We ran rev-vdW-DF2//r2SCAN+rVV10 on the etch reaction InF3(s) + 2 THF(g) → InF3(THF)2(g) of bulk InF3 in R-3c (remark: only r2SCAN+rVV10 has a lab check's verdict) and found that its overall reaction energy, normalized per atom removed is 0.86 eV.